r2SCAN meta-GGA gives La8As4Sb3P in I4/mmm, no. 139 (under uniaxial strain of +4.5% in the [001] direction) an energy relative to the unstrained structure of 23.07 meV per atom and a σ (uniaxial, tension positive) of 4.801 GPa. HSE06 hybrid DFT predicts that MnAl (manganese aluminum) in Pm-3m, no. 221 ((001) plane strained biaxially by +2.4%, remaining dimensions unchanged) (remark: doubtful) has an energy relative to the unstrained structure of 8.609 meV per atom and a half-trace of the in-plane stress tensor (compression negative) of 4.058 GPa. PET-OMAD-S (machine-learned potential) gives Mo4ZrHfO16 in C2, no. 5 ((001) in-plane biaxial strain of +1%) an energy relative to the unstrained structure of 1.492 meV per atom and a half-trace of the in-plane stress tensor (compression negative) of 1.797 GPa. rigid-ion Morse (force field) gives Mg2SiO4 (dimagnesium silicate) in P-3m1, no. 164 ((0001) plane strained biaxially by -2.4%, remaining dimensions unchanged) an energy relative to the unstrained structure of 9.940 meV per atom and a half-trace of the in-plane stress tensor (compression negative) of -6.593 GPa. GFN1-xTB (tight binding) gives Al2In2BP5 in Cm, no. 8 ((010) in-plane biaxial strain of -1.2%) an energy relative to the unstrained structure of 2.590 meV per atom and a half-trace of the in-plane stress tensor (compression negative) of -1.649 GPa. r2SCAN meta-GGA predicts that TiBaS4 in C2/c, no. 15 ((100) in-plane biaxial strain of +2%) has an energy relative to the unstrained structure of 5.009 meV per atom and a half-trace of the in-plane stress tensor (compression negative) of 1.487 GPa. PET-OMat-S+D3(BJ) (machine-learned potential) predicts that TaAg2LiSe4 in I-4, no. 82 (under uniaxial strain of -1.5% in the [100] direction) has an energy relative to the unstrained structure of 0.322 meV per atom and a σ (uniaxial, tension positive) of -0.290 GPa. r2SCAN+rVV10 gives Pd2SeS3 in P21, no. 4 ((001) in-plane biaxial strain of -2.4%) an energy relative to the unstrained structure of 12.28 meV per atom and a half-trace of the in-plane stress tensor (compression negative) of -4.163 GPa. PET-OMat-S (machine-learned potential) predicts that V3Fe4 in I4/mmm (+2% biaxial strain in the (001) plane) has an energy relative to the unstrained structure of 8.844 meV per atom and a half-trace of the in-plane stress tensor (compression negative) of 5.694 GPa. BEEF-vdW gives Al3Fe5 in Cmmm, no. 65 (under uniaxial strain of +1.5% in the [001] direction) (remark: doubtful) an energy relative to the unstrained structure of 0.044 meV per atom and a σ (uniaxial, tension positive) of 0.705 GPa. DFT (PBEsol) predicts that rhombohedral CuScO2 ((0001) in-plane biaxial strain of +1.5%) has an energy relative to the unstrained structure of 3.371 meV per atom and a half-trace of the in-plane stress tensor (compression negative) of 3.294 GPa. PET-OMat-S (machine-learned potential) gives Sn8Ge7Si in P3m1, no. 156 ((11-20) in-plane biaxial strain of +1%) an energy relative to the unstrained structure of 1.673 meV per atom and a half-trace of the in-plane stress tensor (compression negative) of 0.889 GPa.